{"compound": "La2Rh3Ge", "space_group": "R-3m, No. 166", "method": "r2SCAN meta-GGA", "a [Å]": 5.726, "c-axis lattice parameter [Å]": 12.02}
{"compound": "Hf3Zr3AlBi2", "space_group": "P-62m, No. 189", "method": "r2SCAN meta-GGA", "a [Å]": 7.605, "c-axis lattice parameter [Å]": 4.060}